{"compound": "LiHf2N3", "space_group": "Immm, orthorhombic", "method": "r2SCAN, Reuss's bound at 300 K", "Reuss bulk modulus K_R at 300 K (r2SCAN) [GPa]": 188.8}
{"compound": "Ag4Zn", "space_group": "Pnma, orthorhombic", "method": "r2SCAN, Reuss's bound at 300 K", "Reuss bulk modulus K_R at 300 K (r2SCAN) [GPa]": 93.7}
{"compound": "LaNiC", "space_group": "P42/mmc", "method": "r2SCAN, Reuss's bound at 300 K", "Reuss bulk modulus K_R at 300 K (r2SCAN) [GPa]": 117.8}
{"compound": "Cs4MgBi2", "space_group": "P21/c, monoclinic", "method": "r2SCAN, Reuss's bound at 300 K", "Reuss bulk modulus K_R at 300 K (r2SCAN) [GPa]": 8.4}